Simulation summary

WMoSe2Te2 in No. 6, free-standing 2D crystal, 1L by DFT (LDA) -> ionization potential 5.08 eV